formula; space group; case; experiment; functional; result
MgKAsI₆; P312; -; -; r²SCAN+rVV10; "mean Bader basin volume (K) 22.5 Å³; mean Bader basin volume (Mg) 6.5 Å³; mean Bader basin volume (As) 18.5 Å³; mean Bader basin volume (I) 50.9 Å³"
Pt₂CrSi₃; Pmc2₁; -; -; r²SCAN; "electrons per atom (filled shells, Cr 3d) 5.5; band centre from the Fermi level (filled shells, Cr 3d) -2.29 eV; electrons per atom (filled shells, Pt 5d) 8.9; band centre from the Fermi level (filled shells, Pt 5d) -4.76 eV; electrons per atom (filled shells, Si 3p) 2.7; band centre from the Fermi level (filled shells, Si 3p) -4.89 eV"
cubic antiperovskite Ca₃PN; -; -; -; r²SCAN shifted to the HSE06 gap; "direct absorption at 589 nm 3.2 per μm; efficiency of an ideal solar cell 0.5 μm thick by direct absorption 27.5 %"
YIrAl; Pbcm; -; -; r²SCAN; "mean Bader charge (Y) 1.68 e; mean Bader charge (Ir) -3.29 e; mean Bader charge (Al) 1.60 e"
C₁₄H₁₀O₄Sn; P-1; -; -; r²SCAN+rVV10 shifted to the HSE06 gap; "onset of direct absorption at 1 per μm 3.03 eV; computed onset above band gap 0.02 eV; onset of direct absorption at 10 per μm 3.20 eV; direct absorption at 589 nm 0.00 per μm; efficiency of an ideal solar cell 0.5 μm thick by direct absorption 4.1 %"
Nb₂Ca₂O₇; Cmc2₁; -; Nb2Ca2O7 (phase not stated): density 4.39 g/cm³; r²SCAN; "shear modulus 53.7 GPa; Young's modulus 139 GPa; Poisson ratio 0.30; density 4.39 g/cm³; hydrostatic bulk modulus 108 GPa; universal anisotropy index 1.9"
V₃SnCrTe₈; R3m; -; -; r²SCAN+rVV10; "nearest neighbours (V–Te) 2.67 Å; nearest neighbours (Cr–Te) 2.71 Å; nearest neighbours (Sn–Te) 2.77 Å"
KH₃As₄O₁₂; P1; -; -; r²SCAN; "nearest neighbours (H–O) 0.98 Å; nearest neighbours (As–O) 1.64 Å; nearest neighbours (K–O) 2.84 Å"
PtAlO4; I41md; -; -; HSE; computed least direct gap 0.44 eV
ZnNaO; C2/m; -; -; r²SCAN; distance to the next valence band 1.44 eV
BaN₂; I4/mmm; -; -; r²SCAN; largest spin moment within a sphere 0.24 μB
AlCoCuO₄; P4₁22; -; -; r²SCAN+U; net magnetic moment 0.00 μB/atom
GaAuIrLa₂; P2₁/m; Mössbauer hyperfine parameters of 193Ir; -; r²SCAN; isomer shift against Ir metal (Ir) 2.00 mm/s
Mg2Ag5Zn; Pbam; -; -; r²SCAN; "mean Bader charge (Mg) 1.57 e; mean Bader charge (Ag) -0.63 e; mean Bader charge (Zn) -0.02 e"
NiRb₂Br₆; Fm-3m; -; -; r²SCAN+U+rVV10; "permittivity at 633 nm (ε1) 2.5; permittivity at 633 nm (ε2) 0.80"
AmCuCs₂Cl₆; Fm-3m; -; -; r²SCAN+rVV10; "field gradient Vzz (Cs) -0.22 ×10²¹ V/m²; field gradient's asymmetry (Cs) 0.00; quadrupole coupling size (Cs) 0.018 MHz; highest NQR line (Cs) 0.004 MHz; field gradient Vzz (Cu) -0.47 ×10²¹ V/m²; field gradient's asymmetry (Cu) 0.00"
PbHg2O2(SO4); P-1; -; -; r²SCAN; "energy above hull 1 meV/atom; cohesive energy 3.49 eV/atom; density 7.70 g/cm³; formation energy with spin-orbit coupling -1.078 eV/atom"
BaTi4(PO4)6; R-3; -; -; r²SCAN shifted to the HSE06 gap; "refractive index at 589 nm (across c) 1.86; refractive index at 589 nm (along c) 1.88"
MoFe2B4; Immm; -; -; r²SCAN; formation energy -0.32 eV/atom
TiCo₂O₄; Imma; -; -; r²SCAN+U; net magnetic moment 0.00 μB/atom
Ti₄Mg₂O₉; P-3c1; -; -; r²SCAN+U shifted to the HSE06 gap; "refractive index at long wavelengths 3.00; electronic permittivity 9.02; refractive index at 589 nm 1.37; birefringence at long wavelengths 1.205; birefringence at 589 nm 1.496; onset of direct absorption at 1 per μm 0.91 eV"
C14H16O3S; P-1; -; -; r²SCAN+rVV10; volume 9.4 Å³/atom
AlNaFr₂F₆; R-3m; -; -; r²SCAN; volume 17.1 Å³/atom
AuCuBa₂; Pmc2₁; -; -; r²SCAN; "field gradient Vzz (Cu) 4.02 ×10²¹ V/m²; field gradient's asymmetry (Cu) 0.84; quadrupole coupling size (Cu) 21.4 MHz; highest NQR line (Cu) 11.9 MHz"
MnFeTe2; P-4m2; -; -; HSE; "computed least direct gap 2.02 eV; computed band gap with spin-orbit coupling 1.56 eV"
Mo₂RuS₄; P-1; -; -; r²SCAN; computed band gap 0.68 eV
C₁₈H₂₀B₂F₆MnN₁₂Sb; P-1; -; -; r²SCAN+rVV10; formation energy -0.39 eV/atom
Ti₂Ca₂SrO₇; P4₂/mnm; -; -; r²SCAN shifted to the HSE06 gap; "onset of direct absorption at 1 per μm 3.87 eV; computed onset above band gap 0.30 eV; onset of direct absorption at 10 per μm 4.53 eV; direct absorption at 589 nm 0.00 per μm; efficiency of an ideal solar cell 0.5 μm thick by direct absorption 0.2 %"
C₆H₁₃NO₄; P2/c; -; -; r²SCAN+rVV10; formation energy -0.51 eV/atom
TaTiAlO₆; P4₂nm; -; -; r²SCAN; "mean Bader basin volume (Al) 3.3 Å³; mean Bader basin volume (Ti) 6.8 Å³; mean Bader basin volume (Ta) 8.9 Å³; mean Bader basin volume (O) 12.3 Å³"
TiUKO₅; C2/c; -; -; r²SCAN+U; "mean Bader charge (K) 0.86 e; mean Bader charge (U) 2.90 e; mean Bader charge (Ti) 2.29 e; mean Bader charge (O) -1.21 e"
PdLa₅Se₈; I-4; -; -; r²SCAN+rVV10; "electron density of states mass 10 m_e; effective density of conduction states at 300 K 8.3e+20 per cm³; distance to the next conduction band of its spin 0.46 eV; hole mass 2.6 m_e; hole density of states mass 6.5 m_e; effective density of valence states at 300 K 4.1e+20 per cm³"